NiAg4Sn4 in P-6m2, no. 187
functional: DFT-r2SCAN
shear modulus G: 29 GPa
Young's modulus E: 77 GPa